| Crystal | System | Functional | Remark | Shortest distance across the site, Si-Si (charge state 0) [Å] |
|---|---|---|---|---|
| near-interface regular Si-Si bond in Si4O5N2 on Si(001) | 1.0 Å on the Si side of interface 1, site with 1 O and 3 Si bonded neighbours | HSE06 | one site in one model | 2.51 |